Calculated properties

We ran scalar-relativistic MP2 on the isolated neutral F–Hf diatomic system (lowest state found, E(AB) − E(A) − E(B)) (remark: not checked against measurements) and found that its interaction energy at a separation of 0.5 Å is 935.8 eV, its interaction energy at a separation of 0.6 Å is 506.8 eV and its interaction energy at a separation of 0.7 Å is 279.5 eV.

When the isolated neutral Ne–Cu diatomic system (lowest state found, E(AB) − E(A) − E(B)) is calculated with scalar-relativistic ωB97M-V (remark: not checked against measurements), the interaction energy at a separation of 1 Å is 43.70 eV, the interaction energy at a separation of 1.1 Å is 26.20 eV, the interaction energy at a separation of 1.2 Å is 15.74 eV, the interaction energy at a separation of 1.3 Å is 9.544 eV, the interaction energy at a separation of 1.4 Å is 5.875 eV and the interaction energy at a separation of 1.5 Å is 3.692 eV.

We ran scalar-relativistic r2SCAN on the isolated neutral Ti–Cs diatomic system (lowest state found, E(AB) − E(A) − E(B)) (remark: not checked against measurements; r2SCAN's free Ti atom has a configuration that isn't the lowest in CCSD(T)) and found that its interaction energy at a separation of 1.6 Å is 18.93 eV, its interaction energy at a separation of 1.8 Å is 8.747 eV, its interaction energy at a separation of 2 Å is 3.861 eV, its interaction energy at a separation of 2.2 Å is 1.590 eV, its interaction energy at a separation of 2.4 Å is 0.543 eV and its interaction energy at a separation of 2.6 Å is 0.006 eV.

When the isolated neutral Ba–W diatomic system (lowest state found, E(AB) − E(A) − E(B)) is calculated with scalar-relativistic r2SCAN (remark: not checked against measurements; lacks spin-orbit coupling, which matters here), the interaction energy at a separation of 2 Å is 2.378 eV, the interaction energy at a separation of 2.2 Å is 0.196 eV, the interaction energy at a separation of 2.4 Å is -0.782 eV and the interaction energy at a separation of 2.6 Å is -1.147 eV.

When the isolated neutral Nb–Rh diatomic system (lowest state found, E(AB) − E(A) − E(B)) is calculated with scalar-relativistic Hartree-Fock (remark: not checked against measurements), the interaction energy at a separation of 0.7 Å is 903.5 eV, the interaction energy at a separation of 0.8 Å is 533.5 eV, the interaction energy at a separation of 0.9 Å is 312.7 eV, the interaction energy at a separation of 1 Å is 186.2 eV, the interaction energy at a separation of 1.1 Å is 112.7 eV and the interaction energy at a separation of 1.2 Å is 68.84 eV.

When the isolated neutral S–Ta diatomic system (lowest state found, E(AB) − E(A) − E(B)) is calculated with scalar-relativistic Hartree-Fock (remark: not checked against measurements; lacks spin-orbit coupling, which matters here), the interaction energy at a separation of 0.9 Å is 203.9 eV, the interaction energy at a separation of 1 Å is 129.6 eV, the interaction energy at a separation of 1.1 Å is 83.36 eV, the interaction energy at a separation of 1.2 Å is 54.04 eV, the interaction energy at a separation of 1.3 Å is 35.31 eV and the interaction energy at a separation of 1.4 Å is 21.89 eV.

When an isolated pair of neutral Li and Cl atoms (lowest electronic state found, relative to the separate atoms) is calculated with scalar-relativistic PBE0 (remark: not checked against measurements), the interaction energy at a separation of 0.6 Å is 97.28 eV, the interaction energy at a separation of 0.7 Å is 61.48 eV, the interaction energy at a separation of 0.8 Å is 41.76 eV, the interaction energy at a separation of 0.9 Å is 29.19 eV, the interaction energy at a separation of 1 Å is 19.54 eV and the interaction energy at a separation of 1.1 Å is 11.97 eV.

We ran scalar-relativistic MP2 on an isolated pair of neutral Ne and Ti atoms (lowest electronic state found, relative to the separate atoms) (remark: not checked against measurements) and found that its interaction energy at a separation of 0.9 Å is 69.39 eV, its interaction energy at a separation of 1 Å is 46.68 eV, its interaction energy at a separation of 1.1 Å is 30.95 eV, its interaction energy at a separation of 1.2 Å is 20.21 eV, its interaction energy at a separation of 1.3 Å is 13.13 eV and its interaction energy at a separation of 1.4 Å is 8.581 eV.

We ran scalar-relativistic ωB97M-V on the isolated neutral Ag–Os diatomic system (lowest state found, E(AB) − E(A) − E(B)) (remark: not checked against measurements; lacks spin-orbit coupling, which matters here) and found that its interaction energy at a separation of 1.8 Å is 7.490 eV, its interaction energy at a separation of 2 Å is 2.299 eV, its interaction energy at a separation of 2.2 Å is -0.034 eV and its interaction energy at a separation of 2.4 Å is -0.938 eV.

When the isolated neutral N–Kr diatomic system (lowest state found, E(AB) − E(A) − E(B)) is calculated with scalar-relativistic PBE0 (remark: not checked against measurements), the interaction energy at a separation of 2.6 Å is 0.264 eV, the interaction energy at a separation of 2.8 Å is 0.125 eV, the interaction energy at a separation of 3 Å is 0.055 eV and the interaction energy at a separation of 3.25 Å is 0.016 eV.

We ran scalar-relativistic LDA on the isolated neutral Co–Ba diatomic system (lowest state found, E(AB) − E(A) − E(B)) (remark: not checked against measurements) and found that its interaction energy at a separation of 1.3 Å is 28.32 eV, its interaction energy at a separation of 1.4 Å is 15.45 eV, its interaction energy at a separation of 1.5 Å is 7.390 eV, its interaction energy at a separation of 1.6 Å is 2.433 eV, its interaction energy at a separation of 1.8 Å is -2.106 eV and its interaction energy at a separation of 2 Å is -3.122 eV.

When an isolated pair of neutral Ne and Ru atoms (lowest electronic state found, relative to the separate atoms) is calculated with scalar-relativistic CCSD(T) (remark: not checked against measurements), the interaction energy at a separation of 0.6 Å is 476.3 eV, the interaction energy at a separation of 0.7 Å is 272.9 eV, the interaction energy at a separation of 0.8 Å is 167.2 eV, the interaction energy at a separation of 0.9 Å is 106.8 eV, the interaction energy at a separation of 1 Å is 69.16 eV and the interaction energy at a separation of 1.1 Å is 44.79 eV.